Simulation summary

[Mg(NO3)(OH)(H2O)4] in aqueous solution, octahedral, singlet, ligand bound by 1 O; ligand, in any protonation state: nitrate
functional: ωB97M-V/SMD//B3LYP-D4 with no outer waters
IAO charge on Mg: 1.65 e
NO3 ligand charge (IAO): -0.89 e
IAO group charge averaged over the water ligands: 0.04 e
q_IAO(OH ligand): -0.90 e
charge of the most positive hydrogen atom in the intrinsic atomic orbital basis: 0.430 e